Simulation summary

[vdW-DF2] ordered PtS0.75Se1.25, Bi-for-Pt substitution (site 4 of 4) in a sheet, doped with 8.33% bismuth (remark: doubtful): electron affinity = 5.1 eV
[r²SCAN] Cs2AgCuO4 in Amm2, (0 1 0) slab, slab thickness = 10.4 Å: electron affinity = 2.6 eV
[GGA-PBEsol] InBN2 in I-42d, (110) surface, 9.5 Å film: electron affinity = 4.2 eV
[MS-B86bl] Cd2OS in Cmc2_1, (1 1 0) slab, slab thickness = 10.5 Å (remark: doubtful: the cells may differ in a second way, such as a distortion that only some of them made, so their differences needn't come from the stated change): electron affinity = 4.5 eV
[HISS] BaPb2F5I in P4/nmm, (100) surface, 9.0 Å film: electron affinity = 3.1 eV
[LDA] CdHg2SeTe2 in Imm2, (100) surface, 11.3 Å film: electron affinity = 4.7 eV
[GGA-PBEsol] Li3YAs2, (10-10) film, about 11 Å thick (on the ordered crystal's own axes), with Ag for the outermost Li: electron affinity = 4.8 eV
[r2SCAN+D3(BJ)] VPtSSe3 in Cm, sheet, 2 layers (remark: doubtful): electron affinity = 4.9 eV
[r²SCAN] KZrF5 in Immm, (0 0 1) slab, slab thickness = 9.1 Å: electron affinity = 3.2 eV
[HSE06] Sc2InAlN4 in P4mm, (110) surface, 6.7 Å film: electron affinity = 2.1 eV
[HISS] pyrite-type GeN2 in Pa-3, (0 0 1) slab, slab thickness = 9.4 Å: electron affinity = 2.9 eV
[HISS+SOC] perovskite SrHfS3 in Pnma, (100) surface, 10.6 Å film: electron affinity = 4.1 eV
[r²SCAN] Pb4SnS5 in C2/m, (1 0 0) slab, slab thickness = 12.0 Å: electron affinity = 3.6 eV
[r²SCAN] KYTe2 in R-3m, (10-10) surface, 7.7 Å film: electron affinity = 3.9 eV
[sX-LDA] NaBeP in P4/nmm, (1 0 1) slab, slab thickness = 13.0 Å: electron affinity = 3.9 eV
[r²SCAN] Sn6S2SeTe3 in C2/m, (0 1 0) slab, slab thickness = 12.9 Å: electron affinity = 3.8 eV
[GGA-PBEsol] NaAg2TlSe2 in P-3m1, (11-20) slab, slab thickness = 8.9 Å: electron affinity = 3.8 eV
[HSE06] scheelite LuNbO4, (0 0 1) slab, slab thickness = 8.1 Å: electron affinity = 3.1 eV
[GGA-PBEsol] Y2Ge3N4O3, (100) film, about 8 Å thick (on the ordered crystal's own axes), with P for the outermost N: electron affinity = 5.2 eV
[GGA-PBEsol] BaSrSi in Pnma, (100) surface, 12.6 Å film: electron affinity = 1.7 eV
[GGA-PBEsol] NbVO5 in P2_1/m, (0 1 0) slab, slab thickness = 7.4 Å: electron affinity = 5.0 eV
[LDA+U] MnAs2F12, neutral F monovacancy (site 5 of 6) in a sheet, 45-atom supercell (remark: doubtful): electron affinity = 7.7 eV
[GGA-PBEsol] CsMnBiCl6 in P312, (11-20) surface, 10.2 Å film: electron affinity = 3.7 eV
[GGA-PBEsol] Ga3AlAs3Sb in R3m, (11-20) slab, slab thickness = 4.1 Å: electron affinity = 3.7 eV
[HSEsol] CdZn2S2Se in P6_3mc, (10-10) slab, slab thickness = 6.8 Å: electron affinity = 3.7 eV
[GGA-PBEsol] Tl2SeI4 in I4/mmm, (101) surface, 5.9 Å film: electron affinity = 3.9 eV
[HISS+SOC] InAlAsSb in P3m1, (11-20) slab, slab thickness = 8.6 Å: electron affinity = 3.7 eV
[r²SCAN] Ga3N2P in P31m, (10-10) slab, slab thickness = 5.1 Å: electron affinity = 4.4 eV
[r2SCAN+D3(BJ)] A-type Y2O3 in P-3m1, (10-11) slab, slab thickness = 22.1 Å: electron affinity = 1.0 eV [lab value: Y2O3 (Ia-3): electron affinity = 1.84 eV]
[HSEsol] Rb2NaAs in P6_3/mmc, (11-20) slab, slab thickness = 10.8 Å: electron affinity = 2.3 eV
[r2SCAN+rVV10] MgTiO3 in P-1, (100) surface, 20.1 Å film: electron affinity = 1.9 eV
[HSEsol] Mg2CoBr6 in P-31m, sheet, 2 layers: electron affinity = 4.2 eV